First-principles data

Rb4HfO4 (P-1)
functional: r²SCAN
energy separation between the two highest valence bands: 0.00 eV